Computed values

3C-silicon carbide, La_{Si} | r²SCAN with HSE06 band edges (remark: a further charge may be stable; this method missed its lab check) | q_min (lowest stable charge state) -1 e
gas-phase dissociation GeMeI2⁺ → GeI2⁺ + CH3 | ωB97M-V//ωB97X-D3(BJ) (remark: not checked against measurements) | dissociation energy (T = 0 K) 3.17 eV
the aqueous cleavage of the Ge-O bond of GeH2(GeH3)-OH (a cluster model of germanium) by HF2⁻, 3 further explicit waters, etchant at 1 mol/L, associative path | r²SCAN-D4/SMD//B3LYP-D4 (remark: this method missed its lab check; rough, as its top isn't a saddle) | Gibbs free energy of activation ΔG‡ at 25 °C for the greatest climb from the reactants or any previously reached minimum 55.0 kJ/mol | log10 k (Eyring, per bond, k in s⁻¹, 25 °C, 1 M etchant) 3.2
reaction MoCp(NH)* → Mo(Cp)* + NH* on Mo/N-terminated β-Mo2N(001) | r²SCAN+rVV10//rev-vdW-DF2 (remark: the same calculation in rev-vdW-DF2 missed its lab check) | activation energy from the adsorbed reactant 1.17 eV
rutile tin dioxide, Ni_{Sn}, neutral, 1e20 defects/cm³ | r²SCAN + T-matrix and Boltzmann transport (remark: this method missed its lab check) | average defect scattering rate of 1.5 THz phonons from the force-constant difference alone 0.35 ns⁻¹ | average defect scattering rate of 2 THz phonons from the force-constant difference alone 1.1 ns⁻¹ | average defect scattering rate of 3 THz phonons from the force-constant difference alone 18 ns⁻¹ | average defect scattering rate of 4 THz phonons from the force-constant difference alone 52 ns⁻¹ | average defect scattering rate of 6 THz phonons from the force-constant difference alone 60 ns⁻¹ | average defect scattering rate of 8 THz phonons from the force-constant difference alone 77 ns⁻¹
Ir(CH2CHCH2)3 adsorbed at the (011) face of IrSi with Si termination (axis convention b < a < c) | detailed balance with unit sticking on r²SCAN+rVV10//rev-vdW-DF2 (remark: the same calculation in rev-vdW-DF2 missed its lab check on binding energies) | desorption rate constant at 200 °C, log10(k/s⁻¹) -8.4 | desorption rate constant at 300 °C, log10(k/s⁻¹) -3.7 | desorption rate constant at 400 °C, log10(k/s⁻¹) -0.4
aqueous cleavage of the Si-Si bond of Si(SiH3)(CH3)(OH)-SiH3 (a cluster model of silicon with carbon) by OH⁻, 3 further explicit waters, etchant at 1 mol/L, associative path | LC-ωPBE-D3(BJ)/SMD//B3LYP-D4 (remark: this method missed its lab check; the change with temperature is unreliable; B3LYP-D4 and ωB97M-V disagree, so the saddle may be misplaced) | log10 k (Eyring, per bond, k in s⁻¹, 80 °C, 1 M etchant) 1.8
organosilicate glass (SiCOH) with 25% of its bridges as Si-CH2-Si (Si32C16O48H32 model), reaction Si-C + HF → Si-F + H-C of one molecule with one Si-C bond, at one 1.85 Å bond picked for a low transition state, with the attacked Si bonded to 2 O and 2 C, and the leaving C to 2 H and 2 Si at angles of 107°, 108° and 120° to the bond | r²SCAN on r²SCAN+rVV10 geometries (remark: the same calculation in r2SCAN+rVV10 missed its lab check on reaction energies; the glass is a bond-switching model) | product-state energy with the free molecule plus empty glass as the zero of energy (negative = more stable) -1.48 eV